Computed values

A15 Nb3Ga (Pm-3n, #223) by HSE (remark: doubtful: it includes the strain energy of another functional's geometry) → formation energy -0.26 eV per atom
BaSr3Sn2O8 (Amm2, #38) by r²SCAN-L (remark: doubtful: it includes the strain energy of another functional's geometry) → formation energy -2.55 eV per atom
HfMoN2 (Pnma) by PET-OMat-S (machine-learned potential) → formation energy -1.20 eV per atom
Cr2Al3 (P4_132, #213) by PET-OMat-S (machine-learned potential) → formation energy -0.14 eV per atom; vs lab value: Cr0.4Al0.6 (alloy): formation enthalpy = -3.6 kcal/mol
PtB (I4/mmm, #139) by r²SCAN → formation energy -0.23 eV per atom
BaIn4Sb2 (C2/m, #12) by r²SCAN (remark: doubtful: it includes the strain energy of another functional's geometry) → formation energy -0.37 eV per atom
AcCuF6 (R-3m, #166) by HSE → formation energy -2.95 eV per atom
Y2IrSi (Amm2, #38) by optB88-vdW (remark: doubtful: it includes the strain energy of another functional's geometry) → formation energy -0.91 eV per atom